Simulation summary

Q: What does LDA give for t-phase (P42/nmc) ZrO2 with La and Ga dopants on 6.25% and 6.25% of the cation sites and compensating vacancies on 3.12% of the O sublattice (stress-free, one quasi-random Zr28La2Ga2O62 cell) (remark: the same calculation in r2SCAN+rVV10 missed its lab check; the tetragonal cell is distorted, and is tetragonal only on average)?
A: The mean static relative permittivity at constant strain is 29.8, the smallest principal value of ε_r^S (static) is 26.1, the intermediate principal static κ at fixed strain is 28.4 and the ε_max^S (static, largest principal value) is 35.0.

Task: estimate the r2SCAN+rVV10 with PBEsol's Born charges and ε∞ result for TiO2:Er (rutile, 2 Er_Ti + 1 V_O in 12 f.u.) (lowest arrangement found, stress-free, space group Pm, the ideal rutile cell's axes a ≤ b, single domain at 0 K and fixed strain) (remark: this method missed its lab check; the rutile cell can't hold a distortion that may lower it; a very soft mode makes the permittivity uncertain along one axis; functionals disagree on whether it's polar; the cell is polar, so this may be a frozen ferroelectric's response; its symmetry isn't settled; undoped rutile TiO2 comes out much too soft).
Answer: directionally averaged static relative permittivity ε_r 71.1, static relative permittivity along the a axis 81.6, ε_b(0) 81.6 and zero-frequency relative permittivity for E ∥ c 50.0

Q: What does HSE06 give for Mo-doped m-ZrO2 (space group P21/c), 12.5% Mo and 6.25% charge-compensating vacancies on the cation sites (stress-free, one quasi-random Zr26Mo4O64 cell)?
A: The mean static relative permittivity at constant strain is 21.0, the smallest principal value of ε_r^S (static) is 17.7, the intermediate principal static κ at fixed strain is 21.6 and the ε_max^S (static, largest principal value) is 23.6.

Q: What does PBEsol give for t-phase (P42/nmc) ZrO2 with Y and Ce dopants on 12.5% and 6.25% of the cation sites and compensating vacancies on 3.12% of the O sublattice (stress-free, one quasi-random Zr26Y4Ce2O62 cell) (remark: the same calculation in r2SCAN+rVV10 missed its lab check; the tetragonal cell is distorted, and is tetragonal only on average)?
A: The mean static relative permittivity at constant strain is 34.5, the smallest principal value of ε_r^S (static) is 27.7, the intermediate principal static κ at fixed strain is 35.0 and the ε_max^S (static, largest principal value) is 41.0.

Q: What does r2SCAN give for tetragonal (P42/nmc) ZrO2 with Mg on 3.12% of the cation sites and compensating vacancies on 1.56% of the O sites (clamped to the polar phase's (111) plane at -1% biaxial strain, in its own lowest orientation, one quasi-random Zr31MgO63 cell) (remark: the same calculation in r2SCAN+rVV10 missed its lab check)?
A: The mean static relative permittivity at constant strain is 59.5, the out-of-plane static permittivity at fixed strain, fourfold axis about 55° from the film normal is 79.3, the smallest principal value of ε_r^S (static) is 18.9, the intermediate principal static κ at fixed strain is 53.0 and the ε_max^S (static, largest principal value) is 106.7.

Task: estimate the r2SCAN+rVV10 with PBEsol's Born charges and ε∞ result for anatase TiO2 with 1 Ga for Ti and 1 Ta for Ti in 16 formula units (lowest arrangement found, stress-free, space group Pmm2, the ideal anatase cell's axes a ≤ b, single domain at 0 K and fixed strain) (remark: this method missed its lab check).
Answer: directionally averaged static relative permittivity ε_r 42.9, static relative permittivity along the a axis 53.1, ε_b(0) 50.4 and zero-frequency relative permittivity for E ∥ c 25.1

Task: estimate the PBEsol result for TiO2:Al (rutile, 2 Al_Ti + 1 V_O in 16 f.u.) (lowest arrangement found, (101) film at +2% biaxial strain, space group P1, the ideal rutile cell's axes, single domain at 0 K and fixed strain) (remark: the same calculation in r2SCAN+rVV10 missed its lab check; the rutile cell can't hold a distortion that may lower it; for one orientation of the dopants; the cell is polar, so this may be a frozen ferroelectric's response; undoped rutile TiO2 comes out much too soft).
Answer: directionally averaged static relative permittivity ε_r 107, static ε_r perpendicular to the film surface 138, static relative permittivity along the a axis 91.3, ε_b(0) 99.8 and zero-frequency relative permittivity for E ∥ c 131

Task: estimate the r2SCAN+rVV10 result for (Gd, Nb) co-doped monoclinic ZrO2 (P21/c) with 12.5% Gd and 12.5% Nb on the cation sites (stress-free, one quasi-random Zr24Gd4Nb4O64 cell).
Answer: mean static relative permittivity at constant strain 21.8, smallest principal value of ε_r^S (static) 17.1, intermediate principal static κ at fixed strain 23.2 and ε_max^S (static, largest principal value) 25.1

Task: estimate the r2SCAN result for Hf0.5Zr0.5O2:Ga (Pca2₁, 12.5% cation-site substitution, 3.12% of O sites vacant for charge balance) ((111) film at +2% biaxial strain, one quasi-random Hf14Zr14Ga4O62 cell) (remark: not checked against measurements; the polar phase is strongly distorted).
Answer: mean static relative permittivity at constant strain 29.1, film k value (static, out-of-plane, fixed strain) 28.5, ⟨ε_∞⟩ 4.68, static dielectric constant along the long a axis at fixed strain 20.5, κ along b (static, fixed strain) 30.3 and polar-axis (c) static dielectric constant, strain-clamped 36.5

Q: What does LDA give for HfO2:Er (Pca2₁, 6.25% cation-site substitution, 1.56% of O sites vacant for charge balance) ((111) film at 0% biaxial strain, one quasi-random Hf30Er2O63 cell) (remark: not checked against measurements)?
A: The mean static relative permittivity at constant strain is 21.1, the film k value (static, out-of-plane, fixed strain) is 21.0, the ⟨ε_∞⟩ is 5.09, the static dielectric constant along the long a axis at fixed strain is 18.8, the κ along b (static, fixed strain) is 22.9 and the polar-axis (c) static dielectric constant, strain-clamped is 21.7.

Task: estimate the LDA result for 25 cation% Zr-substituted m-phase HfO2 (P21/c) with sequential dopant filling of contiguous cation layers stacked along the a direction of the polar phase (stress-free, Hf24Zr8O64 cell).
Answer: mean static relative permittivity at constant strain 18.0, smallest principal value of ε_r^S (static) 14.6, intermediate principal static κ at fixed strain 18.6 and ε_max^S (static, largest principal value) 20.7

Task: estimate the r2SCAN result for monoclinic P21/c ZrO2 with 3.12% cation-site Co doping and 1.56% of O sites vacant for charge compensation (stress-free, one quasi-random Zr31CoO63 cell).
Answer: mean static relative permittivity at constant strain 19.8, smallest principal value of ε_r^S (static) 16.5, intermediate principal static κ at fixed strain 20.9 and ε_max^S (static, largest principal value) 22.1